First-principles data

crystal  system  functional  remark  result
amorphous SiO2 with 4.1 OH per nm²  reaction O-H* + HfCpCl3 → O-Hf(C5H5)Cl2* + HCl (HfCpCl3 = trichloro(cyclopentadienyl)hafnium) at a full inhibitor layer of acetic acid (bound by AcOH + OH* → C2H3O2* + H2O; 3.4 per nm²), 1.45 nm² cell, gas at 10 Pa  transition-state theory on ωB97M-V//r2SCAN+rVV10  not checked against measurements; an unconfirmed saddle; one patch of a glass that a learned potential made; the separated products may be too high; the slab has a lower form; with estimated vibrations  log10 of the site-normalized net reaction rate in s⁻¹ at 150 °C, with competing channels neglected -7.7; log10 of the site-normalized net reaction rate in s⁻¹ at 250 °C, with competing channels neglected -6.7; log10 of the site-normalized net reaction rate in s⁻¹ at 350 °C, with competing channels neglected -6.0
amorphous Si3N4 with 4.3 NH2 and 4.3 NH per nm², carrying the product of N-H* + Ru(C6H6)(chd) → N-Ru(C6H6)(chd·H)*  reaction Ru(C6H6)(chd·H)* + H2 → Ru(chd·H)(H2)* + C6H6 (with the co-reactant's H-H bond parted), 1.16 nm² supercell, gas pressure 10 Pa  transition-state theory on optB88-vdW//r2SCAN+rVV10  not checked against measurements; a lower path may exist; its edge-sharing tetrahedra may be unusually reactive; one patch of a glass that a learned potential made; the precursor's own reaction is doubtful; the slab has a lower form  log10 of the site-normalized net reaction rate in s⁻¹ at 150 °C, with competing channels neglected -1.5; log10 of the site-normalized net reaction rate in s⁻¹ at 250 °C, with competing channels neglected -0.5; log10 of the site-normalized net reaction rate in s⁻¹ at 350 °C, with competing channels neglected 0.1; log10 of the site-normalized net reaction rate in s⁻¹ at 450 °C, with competing channels neglected 0.5
clean Ru(0001)  reaction Hf(NMe2)4 → C8H23HfN4* + H* (by C-H scission; Hf(NMe2)4 = tetrakis(dimethylamido)hafnium) at a full inhibitor layer of bis(dimethylamino)dimethylsilane (bound by SiMe2(NMe2)2 → SiC6H17N2* + ½ H2; 1.9 per nm²), 1.57 nm² supercell, gas pressure 10 Pa  transition-state theory on optB88-vdW//r2SCAN+rVV10  not checked against measurements; assumes that the H is carried off; the inhibitors move aside, over an unknown barrier; with estimated vibrations  log10 of the site-normalized net reaction rate in s⁻¹ at 150 °C, with competing channels neglected -11.6; log10 of the site-normalized net reaction rate in s⁻¹ at 250 °C, with competing channels neglected -10.7; log10 of the site-normalized net reaction rate in s⁻¹ at 350 °C, with competing channels neglected -10.0
amorphous Al₂O₃ surface bearing 7.2 OH groups per nm²  reaction [C2H5O]* + Mo(cht)(CO)3 → [C2H5O]Mo(cht)(CO)2* + CO (Mo(cht)(CO)3 = tricarbonyl(cycloheptatriene)molybdenum) at a full inhibitor layer of ethanol (bound by EtOH + OH* → C2H5O* + H2O; 5.4 per nm²), 1.11 nm² supercell, gas pressure 10 Pa  transition-state theory on optB88-vdW//r2SCAN+rVV10  not checked against measurements; a spectator ligand has slipped on or left its metal; an unconfirmed saddle; one patch of a glass that a learned potential made; the separated products may be too high; the slab has a lower form; with estimated vibrations  log10 of the site-normalized net reaction rate in s⁻¹ at 150 °C, with competing channels neglected -22.3; log10 of the site-normalized net reaction rate in s⁻¹ at 250 °C, with competing channels neglected -18.5; log10 of the site-normalized net reaction rate in s⁻¹ at 350 °C, with competing channels neglected -15.9